DFT results

HSE06 hybrid DFT run on aluminum(III) oxide (#167), interstitial La (La_i) diffusion, corundum, +3 charge state (remark: r2SCAN's barrier changed by -0.49 eV from the smaller supercell to the larger, so it may not be converged in the cell's size; In r2SCAN a form with the displaced host atom further from the guest, or the host further rearranged, lies up to 0.6 eV below the lowest compact form) finished: three-dimensional migration energy = 4.25 eV